Calculated properties

LAK on r²SCAN geometries run on low-density amorphous InGaZnO₄ (4.75 g/cm³), In atom (bonded to 5 O; 3.64 Å from the defect) at an O vacancy holding one H (charge +1; as H on metal; the missing O was bonded to 3 In; nearest metals In at 1.9 Å, In at 2.1 Å, In at 2.1 Å, Zn at 3.2 Å and Zn at 3.4 Å) (remark: such values missed their lab check, which had only other elements; a learned potential made the glass) finished: ¹¹⁵In nuclear quadrupole coupling constant (C_Q) = 379 MHz
LAK on r²SCAN geometries run on amorphous indium zinc oxide with an atomic In:Zn ratio of 5:1, In atom (with a share of the trapped electrons; neighbours O at 2.12, 2.16 and 2.19 Å; nearest metal Zn at 2.78 Å; 2.99 Å from the defect) at interstitial H (charge -1; as a hydroxyl; nearest metals Zn at 2.5 Å, In at 2.6 Å, In at 2.8 Å, In at 2.9 Å and In at 2.9 Å) (remark: such values missed their lab check, which had only other elements; a learned potential made the glass; it may ionize in a larger cell; metals trap two of the electrons, and in HSE06 such forms are almost never as stable as charge +1; includes a lasting rearrangement of the glass) finished: ¹¹⁵In nuclear quadrupole coupling constant (C_Q) = -266 MHz, EFG asymmetry parameter η = 0.12
LAK on r²SCAN geometries run on amorphous InGaZnO_x (In/Ga/Zn molar ratio 2/1/1), In atom (bonded to 6 O; to 5 O without the defect; 2.89 Å from the defect) at interstitial H (charge -1; as H on metal; nearest metals In at 1.9 Å, In at 1.9 Å, In at 2.9 Å, Zn at 3.3 Å and Ga at 3.4 Å) (remark: such values missed their lab check, which had only other elements; a learned potential made the glass; usually not the lowest form at this charge) finished: ¹¹⁵In nuclear quadrupole coupling constant (C_Q) = 265 MHz
LAK on r²SCAN geometries run on amorphous In2O3, In atom (bonded to 6 O; to 5 O without the defect; 2.65 Å from the defect) at interstitial H (charge -1; as a hydroxyl; nearest metals In at 2.6 Å, In at 2.6 Å, In at 2.8 Å, In at 2.9 Å and In at 3.0 Å) (remark: such values missed their lab check, which had only other elements; a learned potential made the glass; it may ionize in a larger cell; metals trap two of the electrons, and in HSE06 such forms are almost never as stable as charge +1; includes a lasting rearrangement of the glass) finished: ¹¹⁵In nuclear quadrupole coupling constant (C_Q) = -290 MHz
DFT-r2SCAN run on amorphous In-Ga-Zn oxide (In:Ga:Zn = 1:1:4), In atom (neighbours O at 2.04, 2.15, 2.16, 2.23 and 2.38 Å; nearest metal Zn at 3.08 Å; 2.85 Å from the defect) at interstitial H (charge +1; as a hydroxyl; nearest metals In at 2.5 Å, Zn at 2.5 Å, Zn at 2.5 Å, Zn at 2.7 Å and In at 2.8 Å) (remark: such values missed their lab check, which had only other elements; a learned potential made the glass; includes a lasting rearrangement of the glass) finished: ¹¹⁵In nuclear quadrupole coupling constant (C_Q) = 361 MHz, EFG asymmetry parameter η = 0.47
DFT-r2SCAN run on amorphous InGaZnO_x (In/Ga/Zn molar ratio 4/1/1), In atom (bonded to 4 O; to 5 O without the defect; 2.27 Å from the defect) at an O vacancy holding one H (charge -1; as H on metal; the missing O was bonded to 1 In and 2 Ga; nearest metals Zn at 1.7 Å, In at 1.8 Å, In at 2.3 Å, In at 2.4 Å and Ga at 3.5 Å) (remark: such values missed their lab check, which had only other elements; a learned potential made the glass; metals trap two of the electrons, and in HSE06 such forms are almost never as stable as charge +1) finished: ¹¹⁵In nuclear quadrupole coupling constant (C_Q) = 276 MHz, EFG asymmetry parameter η = 0.49
HSE06 on r²SCAN geometries run on amorphous indium zinc oxide with an atomic In:Zn ratio of 2:1, In atom (bonded to 6 O; 3.82 Å from the defect) at an O vacancy holding two H (charge 0; as two H on metals; the missing O was bonded to 2 In and 2 Zn; nearest metals In at 2.1 Å, Zn at 2.2 Å, Zn at 2.3 Å, In at 2.3 Å and Zn at 3.3 Å) (remark: such values missed their lab check, which had only other elements; a learned potential made the glass; the sign means little, as η is near 1) finished: ¹¹⁵In nuclear quadrupole coupling constant (C_Q) = -205 MHz
DFT-r2SCAN run on amorphous In-Ga-Zn oxide (In:Ga:Zn = 3:1:2), In atom (bonded to 6 O; 3.67 Å from the defect) at an O vacancy holding one H (charge -1; as H on metal; the missing O was bonded to 2 In, 1 Ga and 1 Zn; nearest metals Ga at 1.9 Å, Zn at 1.9 Å, In at 2.1 Å, In at 2.3 Å and In at 3.7 Å) (remark: such values missed their lab check, which had only other elements; a learned potential made the glass; metals trap two of the electrons, and in HSE06 such forms are almost never as stable as charge +1) finished: ¹¹⁵In nuclear quadrupole coupling constant (C_Q) = 126 MHz, EFG asymmetry parameter η = 0.54
LAK on r²SCAN geometries run on amorphous InGaZnO_x (In/Ga/Zn molar ratio 3/1/1), In atom (bonded to 5 O; 3.61 Å from the defect) at an O vacancy holding one H (charge +1; as H on metal; the missing O was bonded to 2 In, 1 Ga and 1 Zn; nearest metals Ga at 1.9 Å, In at 2.4 Å, In at 2.5 Å, Zn at 2.6 Å and In at 3.4 Å) (remark: such values missed their lab check, which had only other elements; a learned potential made the glass) finished: ¹¹⁵In nuclear quadrupole coupling constant (C_Q) = 154 MHz
LAK on r²SCAN geometries run on amorphous InGaZnO_x (In/Ga/Zn molar ratio 4/2/3), In atom (neighbours O at 2.09, 2.19, 2.22 and 2.29 Å; H at 1.74 Å; nearest metal Zn at 2.92 Å; 1.74 Å from the defect) at interstitial H (charge -1; as H on metal; nearest metals In at 1.7 Å, In at 2.4 Å, In at 3.1 Å, Zn at 3.3 Å and Zn at 3.6 Å) (remark: such values missed their lab check, which had only other elements; a learned potential made the glass; usually not the lowest form at this charge) finished: ¹¹⁵In nuclear quadrupole coupling constant (C_Q) = -359 MHz, EFG asymmetry parameter η = 0.42
LAK on r²SCAN geometries run on amorphous InGaZnO_x (In/Ga/Zn molar ratio 10/1/1), In atom (bonded to 6 O at 2.12 to 2.41 Å), pristine structure from quench run 3 (remark: such values missed their lab check, which had only other elements; a learned potential made the glass) finished: ¹¹⁵In nuclear quadrupole coupling constant (C_Q) = -224 MHz
DFT-r2SCAN run on amorphous indium zinc oxide with an atomic In:Zn ratio of 1:1, In atom (bonded to 6 O; to 5 O without the defect; 3.01 Å from the defect) at an O vacancy (charge +2; the missing O was bonded to 2 In and 1 Zn; nearest metals In at 2.1 Å, Zn at 2.2 Å, In at 2.3 Å, Zn at 2.9 Å and In at 2.9 Å) (remark: such values missed their lab check, which had only other elements; a learned potential made the glass) finished: ¹¹⁵In nuclear quadrupole coupling constant (C_Q) = 341 MHz, EFG asymmetry parameter η = 0.17
HSE06 on r²SCAN geometries run on amorphous indium zinc oxide with an atomic In:Zn ratio of 1:2, In atom (bonded to 5 O and 1 H; to 6 O without the defect; 2.17 Å from the defect) at an O vacancy holding two H (charge 0; as two H on metals; the missing O was bonded to 2 In and 2 Zn; nearest metals Zn at 1.9 Å, In at 2.1 Å, In at 2.2 Å, Zn at 3.0 Å and Zn at 3.3 Å) (remark: such values missed their lab check, which had only other elements; a learned potential made the glass) finished: ¹¹⁵In nuclear quadrupole coupling constant (C_Q) = 126 MHz
HSE06 on r²SCAN geometries run on amorphous InGaZnO_x (In/Ga/Zn molar ratio 1/3/6), In atom (bonded to 5 O; to 6 O without the defect; 2.58 Å from the defect) at interstitial H (charge +1; as a hydroxyl; nearest metals Ga at 2.3 Å, Zn at 2.5 Å, In at 2.6 Å, In at 2.9 Å and Ga at 2.9 Å) (remark: such values missed their lab check, which had only other elements; a learned potential made the glass) finished: ¹¹⁵In nuclear quadrupole coupling constant (C_Q) = 211 MHz
HSE06 on r²SCAN geometries run on amorphous InGaZnO_x (In/Ga/Zn molar ratio 1/3/2), In atom (bonded to 6 O; to 5 O without the defect; 2.71 Å from the defect) at interstitial H (charge +1; as a hydroxyl; nearest metals Zn at 2.4 Å, Zn at 2.5 Å, In at 2.6 Å, Ga at 2.6 Å and In at 2.7 Å) (remark: such values missed their lab check, which had only other elements; a learned potential made the glass) finished: ¹¹⁵In nuclear quadrupole coupling constant (C_Q) = -319 MHz
DFT-r2SCAN run on amorphous InGaZnO_x (In/Ga/Zn molar ratio 3/2/1), In atom (bonded to 6 O; 2.70 Å from the defect) at an O vacancy holding two H (charge +2; as one H on metal and a hydroxyl; the missing O was bonded to 2 In, 1 Ga and 1 Zn; nearest metals Ga at 1.9 Å, Zn at 2.4 Å, In at 2.7 Å, In at 3.0 Å and In at 3.7 Å) (remark: such values missed their lab check, which had only other elements; a learned potential made the glass; the sign means little, as η is near 1) finished: ¹¹⁵In nuclear quadrupole coupling constant (C_Q) = -245 MHz, EFG asymmetry parameter η = 0.97